First-principles data

TiTaCo3Al3 in Pmm2; GGA-PBEsol; cell volume per atom 13.2 Å³ per atom